DFT results

Rh5Ga2As [Pbam] by the RPA on the rivals' mixture (on r2SCAN's orbitals) -> RPA energy with respect to decomposition products -7 meV per atom
SbSe₂ [#12] by the RPA on the rivals' mixture (on r2SCAN's orbitals) -> RPA energy with respect to decomposition products -6 meV per atom
BeAl₂SiN₄ [#121] by the RPA on the rivals' mixture (on r2SCAN's orbitals) -> RPA energy with respect to decomposition products 57 meV per atom
lithium dihydrogen arsenate [#33] by the RPA on the rivals' mixture (on r2SCAN's orbitals) -> RPA energy with respect to decomposition products 22 meV per atom